Q: What does r²SCAN give for SnSi4N6 in P21/m?
A: The E_form is -0.98 eV per atom.

Q: What does r²SCAN give for CaZnSiH in P4/nmm?
A: The elastic shear modulus is 33 GPa and the modulus of elasticity is 81 GPa.

Q: What does r²SCAN give for HfTi3Nb2Mo2 in R3m?
A: The E_compound − E_competing phases is 36 meV atom⁻¹ and the total DOS at the Fermi energy is 1.17 per eV per atom.

Task: estimate the PBEsol result for TiV3O in P4/mmm.
Answer: magnetic moment per atom 0.00 Bohr magnetons per atom

Q: What does r²SCAN give for Ti3Ni20P6 in R3m?
A: The E_form is -0.49 eV per atom.

Task: estimate the r²SCAN result for ordered Ba0.5Ca0.5N2 in C2/m.
Answer: maximum local magnetic moment 0.27 Bohr magnetons, saturation magnetisation μ_0M_s 0.00 T, absolute DOS spin polarization at EF 0.00 % and energy advantage of parallel spin alignment over the best alternative arrangement -50 meV per magnetic atom

Task: estimate the r²SCAN result for ZnSiTeO6 in P42nm.
Answer: density 5.98 g/cm3, E_compound − E_competing phases 104 meV atom⁻¹ and E_coh per atom 4.56 eV per atom

Task: estimate the r2SCAN+rVV10 result for NaAl2GeAs in P3m1 (temperature: 300).
Answer: κL along the highest-κ direction at room temperature (r2SCAN, BTE) 7.70 W m⁻¹ K⁻¹, r2SCAN-BTE orientationally averaged lattice thermal conductivity at room temperature in the isotopically pure limit 5.71 W m⁻¹ K⁻¹, relative weight of four-phonon processes in the scattering of heat-conducting phonons at room temperature (r2SCAN Boltzmann transport) 11.8 %, phonon MFP at 50% of cumulative κL at room temperature from the Boltzmann transport equation with r2SCAN 26.2 nm, r2SCAN-BTE κl ∥ a at room temperature 7.70 W m⁻¹ K⁻¹ and κL along b at room temperature (r2SCAN, phonon BTE) 7.70 W m⁻¹ K⁻¹